compound  symmetry  case  theory  remark  result
Tl<sub>4</sub>SI<sub>2</sub>  Pbam, orthorhombic  -  r2SCAN+rVV10  -  average volume per atom 36.8 Å³ per atom
Al<sub>2</sub>SiSe  I-42d, tetragonal  -  hybrid DFT (HSE06)  -  theoretical smallest direct gap 1.97 eV; theoretical E<sub>g</sub> (with SOC) 1.77 eV
CrTiO<sub>4</sub>  Cmmm, orthorhombic  -  DFT (r2SCAN)  -  ΔE<sub>f</sub> -2.72 eV atom⁻¹
PtTi<sub>3</sub>N<sub>2</sub>  P6<sub>3</sub>/mmc, hexagonal  -  DFT (r2SCAN)  -  ΔE<sub>f</sub> -1.58 eV atom⁻¹
Ca<sub>2</sub>AuSi<sub>2</sub>  Immm, orthorhombic  (121) surface  DFT (r2SCAN)  -  vacuum work function 3.22 eV
Sc4SeS3  Cmmm  -  derived from ABINIT (r2SCAN) and from the RPA on formation and cohesion (on r2SCAN's orbitals)  -  abs(ΔE<sub>f</sub>(RPA) − ΔE<sub>f</sub>(DFT)) 0.071 eV atom⁻¹
ScHf<sub>4</sub>NbSi<sub>4</sub>  Pm, monoclinic  -  DFT (r2SCAN)  -  bulk modulus K 146 GPa
Mn<sub>2</sub>Al  I4/mmm, tetragonal  -  DFT (r2SCAN)  -  shear modulus of elasticity 76 GPa; modulus of elasticity 176 GPa
Sr2Ca2P2O  I4/mmm  (001) surface  r2SCAN+rVV10  -  surface energy σ 0.65 J m⁻²
Y<sub>3</sub>Cu<sub>9</sub>Al<sub>2</sub>  Immm, orthorhombic  (100) surface  DFT (r2SCAN)  -  surface energy σ 1.49 J m⁻²
Eu<sub>2</sub>Pd<sub>3</sub>AuGa<sub>4</sub>  P-4m2, tetragonal  -  DFT (r2SCAN)  the magnetic order is undecided  net magnetic moment μ 0.00 Bohr magnetons per atom
TaFePd<sub>6</sub>  P4/mmm, tetragonal  -  DFT (r2SCAN)  -  net magnetic moment μ 0.50 Bohr magnetons per atom
Hf<sub>3</sub>Ni<sub>7</sub>  P-1, triclinic  (10-1) surface, no spin  DFT (r2SCAN)  -  vacuum work function 4.31 eV
Th<sub>2</sub>N<sub>2</sub>Te  I4/mmm, tetragonal  -  GW (G₀W₀@HSE06)  -  theoretical band-gap energy 2.58 eV
ordered Sr<sub>0.25</sub>Ca<sub>0.75</sub>O  R-3m, rhombohedral  -  hybrid DFT (HSE06)  -  theoretical smallest direct gap 5.37 eV; theoretical E<sub>g</sub> (with SOC) 5.02 eV
BaMg<sub>2</sub>P<sub>2</sub>  P-3m1, trigonal  (10-11) surface  r2SCAN+rVV10  -  surface energy σ 0.64 J m⁻²